Calculated properties

[HSE06] beta-B4Dy2O9 (remark: 4f levels left out): calculated least direct gap = 7.57 eV